Calculated properties

Formula & Space group & Case & Theory & Remark & E_form [eV per atom] \\
\hline
CoPt2Ni & P4/mmm, No. 123 & - & SevenNet-l3i5 (machine-learned potential) & - & -0.09 \\
LaPtAlSi2 & I4mm, No. 107 & - & HSE06 hybrid DFT & doubtful: it includes the strain energy of another functional's geometry & -0.93 \\
Ti4TaRu5 & P4/mmm, No. 123 & - & vdW-DF3-opt2 & doubtful: it includes the strain energy of another functional's geometry & -0.68 \\
LiBSe2 & I-42d, No. 122 & - & PBEsol+SOC & doubtful: it includes the strain energy of another functional's geometry & -0.56 \\
La4Co2Sn5 & C2/m, No. 12 & - & BLYP & doubtful: it includes the strain energy of another functional's geometry & -0.42 \\
niobium(IV) sulfide & R3m, No. 160 & freestanding sheet, layer count 1 & GGA-PBEsol & doubtful: it includes the strain energy of another functional's geometry & -1.03 \\
HfNb4MoN6 & R3, No. 146 & - & DFT-LDA & doubtful: it includes the strain energy of another functional's geometry & -1.72 \\
MgTbNi & Cmcm & - & optPBE-vdW & doubtful: it includes the strain energy of another functional's geometry & -0.30 \\